First-principles data

NaZnVCl6 [P-31c, no. 163] was studied in r2SCAN+U, where its mean atomic volume equals 23.0 Å³ per atom.
La6Sn3O2 [I4/mmm, no. 139] was studied in r2SCAN, where its reflectivity at 450 nm equals 42 %, its reflectivity at 550 nm equals 39 %, its reflectivity at 633 nm equals 41 % and its reflectivity at 650 nm equals 42 %.
Within r2SCAN+rVV10, Cs3Mg2HgCl9 [P-3m1, no. 164] is found to have a m_e* (DOS) of 0.40 m_e, a conduction band effective density of states N_c at room temperature of 6.5e+18 cm^-3, an energy separation to the next conduction band of 3.71 eV, a m_h* of 2.7 m_e, a hole density-of-states effective mass of 10 m_e and a valence-band effective DOS at room temperature of 8.2e+20 cm^-3.
La2Ni3InSn4 [P-4m2, no. 115] was studied in r2SCAN, where its distance between the nearest nickel and tin atoms equals 2.50 Å, its distance between the nearest indium and tin atoms equals 2.79 Å and its distance between the nearest lanthanum and tin atoms equals 3.37 Å.
Within r2SCAN, Rh3Pd2Ga3 [Immm] is found to have a Fermi-level DOS projected onto Rh 4d orbitals (per eV per Rh atom) of 0.91, a Fermi-level DOS projected onto Pd 4d orbitals (per eV per Pd atom) of 0.73, a Fermi-level DOS projected onto Ga 4s orbitals (per eV per Ga atom) of 0.043 and a Fermi-level DOS projected onto Ga 4p orbitals (per eV per Ga atom) of 0.17.
Within GW (G0W0 from r2SCAN), PbTi2O6 [C2/m, no. 12] is found to have a computed smallest valence-to-conduction band separation at the same k-point of 2.42 eV, a quasi-particle pole strength at the valence band top of 0.72, a renormalisation factor Z at the conduction-band minimum of 0.77, a computed E_gap with SO coupling of 2.26 eV and a computed minimum direct band gap with spin-orbit coupling of 2.44 eV.
ZrTiW4 [F-43m, no. 216] was studied in r2SCAN, where its modulus of elasticity in shear equals 93.7 GPa, its Young's modulus (Y) equals 247 GPa, its ν equals 0.32, its volumetric mass density equals 13.5 g/cm³, its modulus of hydrostatic compression equals 224 GPa and its elastic anisotropy (universal index) equals 0.12.
V3Mn2Co [P4/mmm, no. 123] was studied in r2SCAN, where its net magnetic moment μ equals 0.27 μ_B/atom.
Within r2SCAN+rVV10, CuMnP2Se6 [C2] is found to have a Fermi-level DOS projected onto Cu 3d orbitals (per eV per Cu atom) of 0.74, a Fermi-level DOS projected onto Mn 3d orbitals (per eV per Mn atom) of 0.26, a Fermi-level DOS projected onto P 3p orbitals (per eV per P atom) of 0.018 and a Fermi-level DOS projected onto Se 4p orbitals (per eV per Se atom) of 0.35.
C12H8Br2N4Ni [Pnnm, no. 58] was studied in r2SCAN+rVV10, where its magnitude of C_Q(Br) equals 146 MHz and its highest zero-field quadrupole resonance frequency of the Br nuclei equals 73.3 MHz.
Pt(NH3)2(OH)Cl·H2O [P21/c, no. 14] was studied in r2SCAN+rVV10, where its valence-band separation E_v1 − E_v2 equals 0.00 eV.
Within r2SCAN, Fe6RhIr [P4/mmm, no. 123] is found to have a λ at the reflectance dip of 470 nm and a reflectivity at the bottom of the spectral dip of 52 %.
Within r2SCAN+rVV10, LaBiS3 [P21/m, no. 11] is found to have a La 5d orbital occupancy per atom of 1.7, a La 4f orbital occupancy per atom of 0.2, a barycentre of the filled part of the La 4f band referenced to the valence band edge E_v of -1.71 eV, a Bi 6s orbital occupancy per atom of 2.0, a barycentre of the filled part of the Bi 6s band referenced to the valence band edge E_v of -9.99 eV and a Bi 6p orbital occupancy per atom of 2.1.
RaSe2 [C2/c] was studied in r2SCAN+rVV10, where its distance between nearest selenium atoms equals 2.42 Å and its distance between the nearest radium and selenium atoms equals 3.35 Å.
VMo5B4 [P4/m] was studied in r2SCAN, where its reflectivity at 450 nm equals 52 %, its reflectivity at 550 nm equals 54 %, its reflectivity at 633 nm equals 59 % and its reflectivity at 650 nm equals 60 %.
C6H2Br2N2O [P212121, no. 19] was studied in r2SCAN+rVV10, where its m_h* (∥ c) equals 8.6 m_e, its hole effective mass along b equals 11 m_e and its hole effective mass along [100] equals 35 m_e.